Calculated properties

compound & symmetry & system & theory & remark & result \\
\hline
m-HfO2 & - & (Ti(Hf) + Li(i)) complex, charge 0, spin 1/2, about C1 symmetry, nucleus: O with 1 Ti at 2.12 Å and 3 Hf at 2.13 to 2.22 Å, 2.12 Å from the atom with the most spin & HSE06 & - & isotropic ¹⁷O hyperfine coupling a 1.95 MHz; axial ¹⁷O hyperfine coupling b (A∥ = a + 2b) -1.83 MHz; quadrupole coupling eQVzz/h of ¹⁷O 0.82 MHz; field-gradient asymmetry η 0.82; net spin on the atom (in its Voronoi cell) 0.013 electrons; net p spin on the atom (in its PAW sphere) 0.002 electrons \\
the aqueous cleavage of the B-N bond of B(NH2)(OH)-NHB(NH2)2 (a cluster model of boron nitride) by water & - & 3 further explicit waters, in pure water, an alternative to the lowest path found, associative path & PBE0-D3(BJ)/SMD//B3LYP-D4 & this method missed its lab check & Gibbs energy barrier at 25 °C (largest rise from the reactants or any minimum reached first) 83.4 kJ/mol \\
zinc-blende GaP & F-43m & O on P's site next to interstitial H, charge +2, Cs symmetry & PBEsol at r2SCAN's lattice & - & bond length O-H (at the defect, 64-site cell, one k-point) 0.989 Å \\
the aqueous cleavage of the Sc-N bond of ScCl2(H2O)-NHSc(OH)2(H2O) (a cluster model of ScN) by HF & - & 3 further explicit waters, etchant at 1 mol/L, a path on which the metal first binds the new group & ωB97M-V/C-PCM//B3LYP-D4 & this method missed its lab check; includes the metal's uptake of water; the metal may hold too few waters; forms with a further bridge, which can be much lower, were left out & Gibbs energy of the reactant complex relative to the separated reactants (25 °C) -123.4 kJ/mol; Gibbs energy of the first transition state relative to the separated reactants (Sc-F forms, 25 °C) -104.8 kJ/mol; Gibbs energy of the intermediate relative to the separated reactants (with the bond whole and a new group other than water on the metal, 25 °C) -180.5 kJ/mol; Gibbs energy of the second transition state relative to the separated reactants (Sc-N breaks and 2 H transfers, 25 °C) -103.8 kJ/mol; Gibbs energy of the product complex relative to the separated reactants (25 °C) -230.0 kJ/mol \\